1. Cr on Mo's site in free-standing monolayer 2H-MoSe2: HSE06 (remark: a hybrid suits the metal reservoir poorly; a lower bound, as the guest's own compounds aren't counted; not checked against measurements) formation energy of the neutral defect under Mo-rich conditions, with μ_Cr referenced to bcc Cr 1.50 eV, formation energy of the neutral defect under Se-rich conditions, with μ_Cr referenced to bcc Cr -0.81 eV
2. in-plane P_S + V_S pair in a suspended 2H-MoS2 monolayer: rev-vdW-DF2 (remark: a lower bound, as the guest's own compounds aren't counted; not checked against measurements) E_f (q = 0), Mo-rich, μ_P from black P 2.04 eV, E_f (q = 0), S-rich, μ_P from black P 4.71 eV
3. Be_Sn point defect in suspended monolayer 1T-SnS2: r2SCAN+rVV10 (remark: a lower bound, as the guest's own compounds aren't counted; not checked against measurements) formation energy of the neutral defect (Sn-rich, Be from hcp Be) 1.21 eV, formation energy of the neutral defect (S-rich, Be from hcp Be) -0.17 eV
4. Te_S point defect in suspended monolayer 1T-HfS2: HSE06 (remark: a lower bound, as the guest's own compounds aren't counted; not checked against measurements) formation energy of the neutral defect (Hf-rich, Te from solid Te) -1.45 eV, formation energy of the neutral defect (S-rich, Te from solid Te) 1.21 eV
5. S-site CN substitutional in a freestanding trigonal-prismatic (2H) WS2 monolayer: rev-vdW-DF2 (remark: not checked against measurements) formation energy when neutral (from graphite, N2 gas and α-S) 3.68 eV
6. an adatom of F on free-standing monolayer 2H-WSe2: rev-vdW-DF2 (remark: not checked against measurements) ΔHf(q = 0) vs F2 gas -0.74 eV
7. an adatom of K on free-standing monolayer h-BN: r2SCAN+rVV10 (remark: not checked against measurements) formation enthalpy of the neutral defect with respect to bcc K 0.73 eV
8. W adatom, Se side, on free-standing monolayer Janus 2H-WSSe: rev-vdW-DF2 (remark: the same atoms are lower as another defect; not checked against measurements) formation enthalpy of the neutral defect with respect to bcc W 7.50 eV